Computed values

When RaAc2PtO5 (P4/mbm, No. 127) is calculated with r²SCAN, the rms displacement along one axis at 298 K (Ra) is 0.103 Å, the rms displacement along one axis at 298 K (Pt) is 0.064 Å, the rms displacement along one axis at 298 K (Ac) is 0.071 Å and the rms displacement along one axis at 298 K (O) is 0.098 Å.

When CsH2PO2 (Pnma, No. 62) is calculated with r²SCAN, the rms displacement along one axis at 298 K (Cs) is 0.210 Å, the rms displacement along one axis at 298 K (H) is 0.352 Å, the rms displacement along one axis at 298 K (P) is 0.225 Å and the rms displacement along one axis at 298 K (O) is 0.251 Å.